First-principles data

When ABC-type thermal ALD of TiSi₂ (A = TiF₄, B = Si₂Cl₆, C = H₂) on the Si-terminated C54-TiSi₂(111) surface (doses: 10 Pa for 2 s then 100 Pa for 10 s then 100 Pa for 10 s, with 5 s purges) is calculated with a mean-field microkinetic model on rev-vdW-DF2 (worse than guessing on published processes) (remark: this model missed its lab check; some by-products' volatility is assumed; saturation is unsure, as dense layers rebuild the surface; no growth of TiSi2; that may be false, as this functional puts deposition too far uphill), the net Si GPC at 100 °C is 0.00 atoms/nm², the net Ti GPC at 100 °C is 0.00 atoms/nm², the net Si GPC at 200 °C is 0.00 atoms/nm², the net Ti GPC at 200 °C is 0.00 atoms/nm², the net Si GPC at 300 °C is -0.14 atoms/nm² and the net Ti GPC at 300 °C is -0.068 atoms/nm².
When thermal atomic layer deposition of WSi₂ from WO₂Cl₂, followed by SiHCl₃ and then H₂, on the Si-terminated (112) surface of tetragonal WSi₂ (doses: 10 Pa for 2 s then 100 Pa for 10 s then 100 Pa for 10 s, with 5 s purges) is calculated with a mean-field microkinetic model on RPBE//rev-vdW-DF2 (worse than guessing on published processes) (remark: this model missed its lab check; some by-products' volatility is assumed; saturation is unsure, as dense layers rebuild the surface; no growth of WSi2; that may be false, as this functional puts deposition too far uphill; not yet steady), the net Si GPC at 400 °C is 0.00 atoms/nm² and the net W GPC at 400 °C is 0.00 atoms/nm².
When the thermal ALD cycle Ta(CH₃O)₅ → purge → SiHCl₃ → purge → H₂ → purge for TaSi₂ on the Si-terminated (101̄2) surface of TaSi₂ (doses: 10 Pa for 2 s then 100 Pa for 10 s then 100 Pa for 10 s, with 5 s purges) is calculated with a mean-field microkinetic model on rev-vdW-DF2 (worse than guessing on published processes) (remark: this model missed its lab check; growth from the precursor alone may be false; the model has no sink for the precursor's carbon, so any that stays limits growth; saturation is unsure, as dense layers rebuild the surface; no growth of TaSi2, with solid C favoured; that may be false, as this functional puts deposition too far uphill; not yet steady), the net Si GPC at 200 °C is -0.086 atoms/nm² and the net Ta GPC at 200 °C is 0.00 atoms/nm².
When thermal ALD of TiSi on Si-terminated TiSi(210) (axes b < c < a) from TiBr4, then Si2Cl6, then H2 (doses: 10 Pa for 2 s then 100 Pa for 10 s then 100 Pa for 10 s, with 5 s purges) is calculated with a mean-field microkinetic model on r2SCAN+rVV10//rev-vdW-DF2 (worse than guessing on published processes) (remark: this model missed its lab check; no growth of TiSi; that may be false, as this functional puts deposition too far uphill; not yet steady), the net Si GPC at 200 °C is 0.030 atoms/nm², the net Ti GPC at 200 °C is 0.00 atoms/nm², the net Si GPC at 300 °C is 0.00 atoms/nm², the net Ti GPC at 300 °C is 0.00 atoms/nm², the net Si GPC at 400 °C is 0.022 atoms/nm² and the net Ti GPC at 400 °C is 0.00 atoms/nm².